compound, space group, system, functional, remark, result, experiment
In5As4Sb, Imm2, -, PET-OMAD-S (machine-learned potential), -, lowest q = 0 optical phonon frequency ν_opt (minus sign if imaginary) 38.92 1/cm; mean phonon thermal conductivity κ_ph at a temperature of 300 K 9.402 W/m-K; lattice thermal conductivity (κ_xx + κ_yy + κ_zz)/3 at room temperature with one isotope per element 9.418 W/m-K, -
MgHgS2, "I-42d, #122", -, r2SCAN, -, lowest q = 0 optical phonon frequency ν_opt (minus sign if imaginary) 34.57 1/cm; mean phonon thermal conductivity κ_ph at a temperature of 300 K 1.327 W/m-K; lattice contribution to the thermal conductivity normal to the c axis at room temperature 1.332 W/m-K; lattice thermal conductivity (κ_xx + κ_yy + κ_zz)/3 at room temperature with one isotope per element 1.349 W/m-K, -
Ga3AlPAs3, "Amm2, #38", +0.75% biaxial strain in the (001) plane, HSE06, -, lowest q = 0 optical phonon frequency ν_opt (minus sign if imaginary) 66.80 1/cm, -
Zr2SnS2Se4, "P3m1, #156", +2.4% uniaxial strain along [11-20], r²SCAN+D3(BJ), -, lowest q = 0 optical phonon frequency ν_opt (minus sign if imaginary) 20.84 1/cm, -
Ga2Al3N5, Imm2, at 5 GPa, r2SCAN, -, lowest q = 0 optical phonon frequency ν_opt (minus sign if imaginary) 140.8 1/cm; mean phonon thermal conductivity κ_ph at a temperature of 300 K 117.3 W/m-K; lattice thermal conductivity (κ_xx + κ_yy + κ_zz)/3 at room temperature with one isotope per element 124.3 W/m-K, -
Ge3Si, "P3m1, #156", -, PBEsol, -, lowest q = 0 optical phonon frequency ν_opt (minus sign if imaginary) 50.11 1/cm; mean phonon thermal conductivity κ_ph at a temperature of 300 K 33.55 W/m-K; lattice contribution to the thermal conductivity normal to the c axis at room temperature 37.50 W/m-K; lattice contribution to the c-axis thermal conductivity at room temperature 25.64 W/m-K; lattice thermal conductivity (κ_xx + κ_yy + κ_zz)/3 at room temperature with one isotope per element 36.78 W/m-K, -
BaPdCuSi, "R3m, #160", -, PET-MAD-S 1.6 (machine-learned potential), -, lowest q = 0 optical phonon frequency ν_opt (minus sign if imaginary) 60.90 1/cm, -
Ta4Nb4MnFe, "Cmmm, #65", +1.6% uniaxial strain along [010], r2SCAN, -, lowest q = 0 optical phonon frequency ν_opt (minus sign if imaginary) 78.97 1/cm, -
BaCaPt2N2, P-4m2, -, PBEsol, -, lowest q = 0 optical phonon frequency ν_opt (minus sign if imaginary) 63.54 1/cm, -
Pt5In, P-62m, "+1.6% biaxial strain in the (0001) plane, other dimensions held", HSE06, -, lowest q = 0 optical phonon frequency ν_opt (minus sign if imaginary) 44.58 1/cm, -
HfAg5, "P-62m, #189", -, PET-OMAD-S (machine-learned potential), -, lowest q = 0 optical phonon frequency ν_opt (minus sign if imaginary) 67.72 1/cm, -
PdSe2Br6, "P-1, #2", at 4 GPa, PET-MAD-S 1.6+D3(BJ) (machine-learned potential), -, lowest q = 0 optical phonon frequency ν_opt (minus sign if imaginary) 51.43 1/cm, -
InGa3Te2Se2, "R3m, #160", +1% biaxial strain in the (0001) plane, PET-OMat-S+D3(BJ) (machine-learned potential), -, lowest q = 0 optical phonon frequency ν_opt (minus sign if imaginary) 21.11 1/cm, -
Li2AuInCl6, "R3, #146", -, r2SCAN, -, lowest q = 0 optical phonon frequency ν_opt (minus sign if imaginary) 41.96 1/cm; average ε_∞ 3.440; polarization-averaged long-wavelength refractive index 1.855, -
Ba2LuWO6, C2/m, -, r2SCAN, -, lowest q = 0 optical phonon frequency ν_opt (minus sign if imaginary) 102.1 1/cm, -
Mg2ScNbO6, "C2/m, #12", -, PBEsol, doubtful: two programs disagree under PBEsol, lowest q = 0 optical phonon frequency ν_opt (minus sign if imaginary) 35.96 1/cm, -
Ta3Nb3As3Sb2P, "C2, #5", -1.5% biaxial strain in the (001) plane, PET-MAD-S 1.6+D3(BJ) (machine-learned potential), -, lowest q = 0 optical phonon frequency ν_opt (minus sign if imaginary) 84.38 1/cm, -
KAlSiO4, "I-4, #82", "+3.6% biaxial strain in the (110) plane, other dimensions held", PBEsol, -, lowest q = 0 optical phonon frequency ν_opt (minus sign if imaginary) 61.28 1/cm; average ε_∞ 2.328; polarization-averaged long-wavelength refractive index 1.526, "unstrained KAlSiO4 (kaliophilite): refractive index = 1.532 (at 589 nm, single tabulated index)"
LaYAuZn, "P4mm, #99", -, HSE06, -, lowest q = 0 optical phonon frequency ν_opt (minus sign if imaginary) 65.06 1/cm, -
Ag3CuIn2, "Pm, #6", +2.25% shear strain between [001] and [010], PBEsol, -, lowest q = 0 optical phonon frequency ν_opt (minus sign if imaginary) 60.31 1/cm, -
Rb2SeO2F4, "I4/mmm, #139", -, PBEsol, -, lowest q = 0 optical phonon frequency ν_opt (minus sign if imaginary) 46.35 1/cm; average ε_∞ 2.247; polarization-averaged long-wavelength refractive index 1.499; birefringence (n_e − n_o) 0.025, -
Ti3Pt, "Pm-3n, #223", -2% biaxial strain in the (111) plane, MEAM (force field), -, lowest q = 0 optical phonon frequency ν_opt (minus sign if imaginary) 105.8 1/cm, -
ZrRhPtIn, "I-4m2, #119", -, PET-OMat-S (machine-learned potential), -, lowest q = 0 optical phonon frequency ν_opt (minus sign if imaginary) 111.1 1/cm, -
CsK2Na2H5, "C2/m, #12", -, r2SCAN, -, lowest q = 0 optical phonon frequency ν_opt (minus sign if imaginary) 34.58 1/cm, -
MnGaGe, "P4/nmm, #129", -2.4% uniaxial strain along [100], r2SCAN, -, lowest q = 0 optical phonon frequency ν_opt (minus sign if imaginary) 88.42 1/cm, -
In3AsSb2, P63mc, -, r2SCAN, "metallic, and in good metals electrons carry most of the heat; the lattice part leaves out scattering by electrons, so may be too high", lowest q = 0 optical phonon frequency ν_opt (minus sign if imaginary) 23.86 1/cm; mean phonon thermal conductivity κ_ph at a temperature of 300 K 9.857 W/m-K; lattice contribution to the thermal conductivity normal to the c axis at room temperature 10.51 W/m-K; lattice contribution to the c-axis thermal conductivity at room temperature 8.560 W/m-K; lattice thermal conductivity (κ_xx + κ_yy + κ_zz)/3 at room temperature with one isotope per element 9.891 W/m-K, -
Nb3IrNi2, P4/mmm, -, PBEsol, -, lowest q = 0 optical phonon frequency ν_opt (minus sign if imaginary) 81.96 1/cm, -
SrAlGaB2O7, "R3, #146", +1.5% biaxial strain in the (0001) plane, HSE06, -, lowest q = 0 optical phonon frequency ν_opt (minus sign if imaginary) 44.82 1/cm, -
Ca2MgTe2S, "Immm, #71", -, BEEF-vdW, -, lowest q = 0 optical phonon frequency ν_opt (minus sign if imaginary) -161.8 1/cm, -
BaMgBiF, "P4/nmm, #129", -2% biaxial strain in the (001) plane, PBEsol, -, lowest q = 0 optical phonon frequency ν_opt (minus sign if imaginary) 62.00 1/cm, -
TaV2SiC4, P3m1, -, PET-OMat-S (machine-learned potential), -, lowest q = 0 optical phonon frequency ν_opt (minus sign if imaginary) 64.40 1/cm, -
M-fergusonite LuNbO4, -, -, PBEsol, -, lowest q = 0 optical phonon frequency ν_opt (minus sign if imaginary) 110.5 1/cm; mean phonon thermal conductivity κ_ph at a temperature of 300 K 4.780 W/m-K; lattice thermal conductivity (κ_xx + κ_yy + κ_zz)/3 at room temperature with one isotope per element 4.781 W/m-K, -